When an O vacancy near the interface of m-HfO₂(001) on a-SiO₂ (4.6 Å into the amorphous SiO2 from interface 2, at a site bonded to 2 Si) is calculated with HSE06 (remark: one site in one model; a metastable level; not converged with the cell's size; this method missed its lab check; includes rebonding), the vertical +2→+1 transition level above the VBM of monoclinic HfO₂ is 4.89 eV, the Franck-Condon relaxation energy in charge state +1 after the vertical transition from +2 is 2.71 eV and the offset ΔQ of the potential energy minima in the configuration coordinate diagram, +2/+1 is 15.2 amu^½ Å.